DFT results

surface reaction Al(C<sub>2</sub>H<sub>5</sub>)<sub>3</sub>(a) → Al(C<sub>2</sub>H<sub>5</sub>)<sub>2</sub>(a) + C<sub>2</sub>H<sub>5</sub>(a) on Al-terminated Al<sub>3</sub>Ta(110) with Cl preadsorbed at 7.2 atoms nm⁻², slab cell with a surface area of 1.4 nm²; harmonic transition-state theory on r²SCAN+rVV10//rev-vdW-DF2 (remark: the same calculation in rev-vdW-DF2 missed its lab check on clean surfaces' barriers; the surface itself rearranges; the layer rearranges into a lower form than its reference; the barrier may be far too high, as the path may not begin at the reactant's lowest pose; counts from the reactant's rearranged layer; the top may be too high, as its layer is in a higher form than the reactant's; may include a further rebuilding of the surface; may be too fast, as any rise to the separated fragments isn't counted); 200 °C forward rate constant, log10(k/s⁻¹) 3.1; 300 °C forward rate constant, log10(k/s⁻¹) 4.6; 400 °C forward rate constant, log10(k/s⁻¹) 5.6